Calculated properties

La2Ga2TeSe3 [No. 6] by HSE06 → mean Se NN distance 2.573 angstrom, mean Te NN distance 2.849 angstrom
ordered In0.5Ga0.5Se [No. 11] by r2SCAN → mean Se NN distance 2.399 angstrom
FrRbSeS3 [Cm] by PBEsol → mean Se NN distance 2.186 angstrom, mean S NN distance 2.084 angstrom
BaAg2SiSe3S [No. 8] by HSE06 → mean Se NN distance 2.276 angstrom, mean S NN distance 2.121 angstrom
Na2PbGeTe3Se [Cm] by r2SCAN → mean Se NN distance 2.363 angstrom, mean Te NN distance 2.605 angstrom
La2Al2SeS3 [No. 8] by HSE06 → mean Se NN distance 2.421 angstrom, mean S NN distance 2.376 angstrom
Y2In2Se3S3 [Cm] by r2SCAN+D3(BJ) → mean Se NN distance 2.638 angstrom, mean S NN distance 2.524 angstrom
Hg2SiSe3S [P1] by r2SCAN → mean Se NN distance 2.296 angstrom
Zn2P2Se5S [No. 1] by HSE06+D3 → mean Se NN distance 2.183 angstrom
Y2H2Te3Se [Pm] by HSE06+D3 → mean Se NN distance 2.899 angstrom, mean Te NN distance 2.088 angstrom
FrRbSe3S [No. 8] by PBEsol → mean Se NN distance 2.304 angstrom, mean S NN distance 2.208 angstrom
In2Ga2Te5Se [No. 8] by r2SCAN+D3(BJ) → mean Se NN distance 2.519 angstrom, mean Te NN distance 2.621 angstrom
AcAg2BSe3S [No. 1] by r2SCAN → mean Se NN distance 2.084 angstrom
Li2AgPSe2S2 [Fmm2] by r2SCAN → mean Se NN distance 2.215 angstrom
Ba3SrHf2SeS7 [No. 1] by r2SCAN → mean Se NN distance 2.531 angstrom
Ba2Sr2Ti2Se7S [P1] by HSE06 → mean Se NN distance 2.366 angstrom
Y2Cu2Sn2Se5S [P1] by PBEsol → mean Se NN distance 2.442 angstrom
Ag4SiGeSe6 [No. 8] by r2SCAN → mean Se NN distance 2.323 angstrom